{"formula": "orthorhombic Ga4RhY", "sg": "Pmma", "xc": "r²SCAN", "volume [Å³/atom]": 17.7}